First-principles data

crystal, symmetry, case, functional, remark, result
cubic Y2O3, Ia-3, Y vacancy, HSE, the host may rearrange around v_Y(+2); a lower state of v_Y(+2) may be missing; shallow levels aren't counted, q_max (most positive stable charge) 2 e
monoclinic hafnia, "P21/c, monoclinic", Si–Zr defect pair (SiHf–ZrHf), HSE, shallow levels aren't counted, q_max (most positive stable charge) 1 e
monoclinic gallium(III) oxide, -, S–H defect pair (S_O–H_i), HSE, S_O–H_i(+5) may not be converged; the host may rearrange around S_O–H_i(+5); shallow levels aren't counted, q_max (most positive stable charge) 5 e
diamond-cubic germanium, "Fd-3m, cubic", Sn–F defect pair (Sn_Ge–F_i), HSE, shallow levels aren't counted, q_max (most positive stable charge) 1 e; most negative stable charge state -1 e